With DFT-r2SCAN, we obtain for VCr2AlC2 (P63/mmc) a magnetic moment per atom of 0.6 μ_B/atom.
With DFT-r2SCAN, we obtain for V4AlGeC2 (P-3m1) a magnetic moment per atom of 0.0 μ_B/atom.
With DFT-r2SCAN, we obtain for Mg5Pd8Pt11 (P4/mmm, No. 123) a magnetic moment per atom of 0.0 μ_B/atom.
With DFT-HSE06, we obtain for BiNbO6Sr2 (Pc, No. 7) a magnetic moment per atom of 0.0 μ_B/atom.
With r2SCAN+U, we obtain for ScCrO3 (Pnma) a magnetic moment per atom of 0.0 μ_B/atom.
Calculations on ClF6NO2 (Cmc21, No. 36) with r2SCAN+rVV10 yield a magnetic moment per atom of 0.0 μ_B/atom.
With DFT-r2SCAN, we obtain for Ca3Ge3Sr2 (I4cm, No. 108) a magnetic moment per atom of 0.0 μ_B/atom.
With r2SCAN+rVV10, we obtain for tetragonal AgI (P4/nmm, No. 129) a magnetic moment per atom of 0.0 μ_B/atom.